A F-for-N substitution next to a vacant Ga site in GaN (charge +2, spin 3/2, about Cs symmetry, nucleus: Ga with 4 N at 1.93 to 1.94 Å, 1.93 Å from the atom with the most spin, mean of 2 alike, the lower in isotropic coupling's size of 2 such) was studied in HSE06 hybrid DFT (remark: a state with opposed spins is lower; the ground state is unsure; the isotropic part lacks core polarization), where its gallium-69 hyperfine parameter along the principal axis of weakest coupling equals -34.7 MHz, its intermediate-magnitude principal value of the ⁶⁹Ga hyperfine tensor equals -35.1 MHz and its gallium-69 hyperfine parameter along the principal axis of strongest coupling equals -35.9 MHz.